Computed values

Compound  Space group  System  Theory  Remark  Result
cubic Sn₅Si₃  P4̄3m  -  DFT (r2SCAN)  -  min. optical phonon freq. at Γ (imag. as negative) 56.23 cm-1
Ta2TiMo3  P4/mmm  -  DFT (LDA)  doubtful: it includes the strain energy of another functional's geometry  formation energy per atom -0.12 eV per atom
Hf3PtS3Se5  P3m1  +2% biaxial strain in the (0001) plane, other dimensions held  rVV10  -  min. optical phonon freq. at Γ (imag. as negative) 14.67 cm-1
Ga2AsSb  P3m1  at 4 GPa  PET-OMAD-S (machine-learned potential)  -  min. optical phonon freq. at Γ (imag. as negative) 28.45 cm-1
tetragonal ditantalum silicide  I4/mcm  +3% (001) biaxial strain, out-of-plane dimension fixed  PBEsol+SOC  -  density of electronic states g(E) within roughly 0.2 eV on either side of the Fermi level 0.454 states/eV per atom
tetragonal HfZr₃Au₂  P4mm  -  PET-OMat-S (machine-learned potential)  -  B0 116 GPa
orthorhombic Zr₄RuCu  Cmmm  +1% (100) biaxial strain, out-of-plane dimension fixed  DFT-PBEsol  without LO-TO splitting  highest optical phonon frequency at Γ 220 cm-1
orthorhombic KLaGe₂O₆  Imm2  -  hybrid DFT (HSE06)  -  theoretical energy band gap 2.25 eV